DFT results

Formula & Symmetry & Functional & Atomic volume [A^3/atom] \\
\hline
CdAl2 & P-3m1 & r²SCAN & 18 \\
Fe$_{5}$Ge$_{2}$HfSn$_{2}$ & Cm & PET-OMat-S (machine-learned potential) & 16 \\